Calculated properties

Formula	Symmetry	System	Functional	Result	lab value
Co2Ag3F7	#8	-	r²SCAN+U	net moment 0.00 μB/atom	-
β-SrBr2	-	-	hybrid DFT (HSE06)	calculated band gap 5.32 eV	-
Ni3AuAs8	R-3	-	DFT (r2SCAN)	energy of formation -0.20 eV/atom	-
NbSiCl8	#12	-	hybrid DFT (HSE06)	calculated band gap 2.19 eV	-
Mg3Sn2P4Te	P1	-	r²SCANh	calculated least direct gap 2.20 eV; density 3.54 g/cm³; energy above competing phases 49 meV/atom	-
ZrGeTe	#129	non-spin-polarized	DFT-PBE	density 7.03 g/cm³; cohesive energy 4.91 eV/atom; states at Fermi level 0.15 per eV per atom	ZrGeTe (tetragonal, P4/nmm): density 7.51 g/cm³ (directly measured, not X-ray)
NbI3	#59	-	r²SCAN+D4	density 5.29 g/cm³; energy above competing phases 12 meV/atom; states at Fermi level 0.00 per eV per atom	-
ordered Ba0.5Ca0.5TiO3	#225	-	hybrid DFT (HSE06)	calculated band gap 3.30 eV	-
CuCeP	#194	-	DFT (r2SCAN)	bulk modulus 96 GPa	-
CoTe	#194	-	DFT-PBEsol	logarithmic mean energy of the phonons that couple 15.9 meV; London penetration depth without defects 47 nm; coherence length without defects 3680 nm; product of λ and the phonons' mean square energy 117 meV²	-
Mg2Tm3Li5N6	#12	-	DFT (r2SCAN)	density 6.40 g/cm³	-
HgI2	#205	-	vdW-DF3-opt2	calculated band gap 1.75 eV	HgI2 (P42/nmc): band gap 2.13 eV (300 K)